Computed values

compound, case, functional, remark, thermodynamic energy threshold E_thr at 0 K [eV]
dissociative electron capture by gaseous C2F3I to form the CFI⁻ anion and neutral CF2, parent molecule: trifluoroiodoethylene, ωB97M-V//ωB97X-D3(BJ), not checked against measurements, 2.11
gas-phase ion-pair formation e⁻ + Pt(acac) → Pt⁺ + acac⁻ + e⁻, acac: acetylacetonato, B2GP-PLYP-D3(BJ)//ωB97X-D3(BJ), "not checked against measurements; includes a large, rough spin-orbit shift", 9.08